Q: What does DFT (PBE) give for molybdenum mononitride (MoN) in P6₃/mmc, hexagonal ((0001) in-plane biaxial strain of +0.8%)?
A: The lattice constant a is 2.881 Å, the lattice constant c is 11.34 Å, the density is 8.960 g/cm³, the mean distance to the nearest neighbour is 2.170 Å, the shortest distance from N to its first shell of neighbours is 2.155 Å and the longest distance from N to its first shell of neighbours is 2.216 Å.
When unstrained MoN (hexagonal) is measured, the density is 9.18 g/cm³ (theoretical (full) density).